DFT results

BaFe2O3Se in P-31m was studied in PBE, where its density equals 4.84 g cm⁻³, its energy above the lowest-energy combination of other phases equals 71 meV per atom and its cohesive energy (E_coh) equals 4.92 eV/atom.